At the optB88-vdW level, Cu2MgSiO4 in P-3m1 (remark: doubtful) shows a density of states within about 0.2 eV of the Fermi level of 0.339 states/eV per atom.
At the r²SCAN level, C15 Laves phase TaV<sub>2</sub> shows a density of states within about 0.2 eV of the Fermi level of 1.569 states/eV per atom.
At the GGA-PBE level, Fe2BiTiO6 in R3 (pressure: 12 GPa) shows a density of states within about 0.2 eV of the Fermi level of 0.724 states/eV per atom and a largest spin moment on one atom of 3.502 μB.
At the GGA-PBEsol level, MgCu2-type ScFe<sub>2</sub> shows a density of states within about 0.2 eV of the Fermi level of 0.724 states/eV per atom, a spin polarisation near the Fermi level of 15.81 % and a largest spin moment on one atom of 1.534 μB.